{"compound": "Bi", "space_group": "C2/m, No. 12", "method": "r2SCAN+rVV10", "net magnetic moment [μB/atom]": 0.0}
{"compound": "Hf2Fe3Si", "space_group": "P63/mmc", "system": "(10-10) surface", "method": "r²SCAN", "surface energy [J/m2]": 2.6}
{"compound": "Ba8MnZr7O24", "space_group": "Pm-3m", "method": "r2SCAN0", "theoretical band gap [eV]": 4.3}
{"compound": "wolframite InTaO4", "space_group": "P2/c, No. 13", "method": "G0W0 with the Bethe-Salpeter equation (from r2SCAN)", "energy of the lowest direct exciton by G0W0 and the Bethe-Salpeter equation [eV]": 5.26, "theoretical binding energy of the exciton that the optical gap counts [eV]": 0.66}
{"compound": "trigonal Y2O2S (0001) surface", "method": "r²SCAN", "surface energy [J/m2]": 1.1}
{"compound": "In5SnSb3Te", "space_group": "P1, No. 1", "method": "HSE06", "theoretical least direct gap [eV]": 0.21}
{"compound": "MgTa2O6", "space_group": "P42/mnm", "method": "r²SCAN", "electronic permittivity by r2SCAN": 4.68}
{"compound": "Mg2SiO4", "space_group": "Pbam", "method": "HSE06", "least vertical distance from the electrons' band to the next, near its edge, in HSE06, up to 5 eV [eV]": 1.88}
{"compound": "CuGePS", "space_group": "R3m, No. 160", "method": "r²SCAN", "energy of the cheapest swap of two unlike atoms [eV]": 0.97}
{"compound": "LaNiSb", "space_group": "P63/mmc", "method": "r2SCAN+rVV10", "formation energy [eV/atom]": -1.0}
{"compound": "Ca8La8Co7PdNb8O48", "space_group": "P1, No. 1", "method": "r2SCAN+U", "formation energy [eV/atom]": -3.0}
{"compound": "Tl2Ca3O6 (010) surface", "space_group": "Pbam, No. 55", "method": "r²SCAN", "adsorption energy of H2O on a metal or metalloid ion [eV]": -1.24, "adsorption energy of CO on a metal or metalloid ion [eV]": -0.32, "adsorption energy of CO on a metal or metalloid ion less that of H2O [eV]": 0.92}
{"compound": "Cu4TiTe4 (211) surface", "space_group": "P-43m, No. 215", "method": "r²SCAN", "remark": "may be polar", "surface energy [J/m2]": 0.4}
{"compound": "Sc2Mo", "space_group": "P2_1/m, No. 11", "system": "no spin", "method": "r²SCAN", "density [g/cm³]": 4.98, "cohesive energy [eV/atom]": 4.37, "states at Fermi level [per eV per atom]": 1.143}
{"compound": "Cu2Ag", "space_group": "I4/mmm, No. 139", "method": "r²SCAN", "shear modulus [GPa]": 28, "Young's modulus [GPa]": 79}
{"compound": "LaAgAs2", "space_group": "Pbcm, No. 57", "system": "neutral Ag monovacancy, Ag-rich", "method": "r²SCAN", "formation energy [eV]": 0.8}